theta-Al2Cu, Ta replacing Al (TaAl) / DFT (r2SCAN) (remark: not checked against measurements) / lowest principal value of the elastic dipole (positive if it expands the crystal): -0.7 eV / middle principal value of the elastic dipole (positive if it expands the crystal): 1.1 eV / highest principal value of the elastic dipole (positive if it expands the crystal): 1.3 eV